compound  symmetry  system  method  average DOS within approximately ±0.4 eV of the Fermi level [states/eV per atom]
trigonal InB2As3  P-3m1, No. 164  at 4.5 GPa  PBEsol+SOC  0.353